First-principles data

Compound, Symmetry, lab value, Theory, Formation energy [eV per atom]
Ba2MgZn3Al4, "P-4m2, #115", -, DFT (r2SCAN), -0.21
CaAl2O4, P21, CaAl2O4 (P21/c): formation enthalpy -2327 kJ/mol (298 K), DFT (r2SCAN), -3.31
PdAg3, "I4/mmm, #139", -, DFT (r2SCAN), -0.07
InHf4N3, "P63/mmc, #194", -, DFT (r2SCAN), -1.52
RbAgHfSeS2, "P21/m, #11", -, r²SCAN+rVV10, -1.34
SrSiS3, "C2/m, #12", -, DFT (r2SCAN), -1.46
Zr2RhIr, "Cmcm, #63", -, DFT (r2SCAN), -0.95
AuGeTe, "P3m1, #156", -, DFT (r2SCAN), 0.04